Computed values

Compound	System	Functional	Remark	⁶⁷Zn NQCC (C_Q) [MHz]	EFG tensor asymmetry
InGaZnO₄ in a low-density amorphous state at 5.53 g/cm³	Zn atom (bonded to 4 O; to 5 O without the defect; 2.25 Å from the defect) at an O vacancy (charge 0; the missing O was bonded to 1 Ga and 3 Zn; nearest metals Zn at 1.7 Å, Ga at 1.8 Å, Zn at 2.2 Å, Zn at 3.3 Å and Zn at 3.5 Å)	DFT-r2SCAN	such values missed their lab check; a learned potential made the glass	-32.9	0.77